{"formula": "wurtzite AlN", "sg": "P63mc", "case": "S on N's site next to Sc on Al's site, charge 0, spin 1/2, about Cs symmetry, nucleus: Al with 3 N at 1.85 to 1.87 Å and 1 S at 2.19 Å, 3.71 Å from the atom with the most spin, mean of 2 alike", "xc": "DFT-HSE06", "²⁷Al CQ [MHz]": 10.5, "quadrupolar asymmetry parameter ηQ": 0.28, "spin density integrated over the atom's Voronoi cell [electrons]": 0.009, "s-projected spin magnetization within the atom's PAW sphere [electrons]": 0.001, "site-projected net spin of p character (PAW sphere) [electrons]": 0.003}
{"formula": "α-Al2O3", "sg": "No. 167", "case": "(C_O + Si_Al) complex, charge +1, spin 1, about C1 symmetry, nucleus: Al with 5 O at 1.83 to 2.03 Å and 1 C at 2.14 Å, 2.14 Å from the atom with the most spin", "xc": "DD-PBE0 on HSE06 geometries", "²⁷Al CQ [MHz]": 3.31, "spin density integrated over the atom's Voronoi cell [electrons]": 0.038}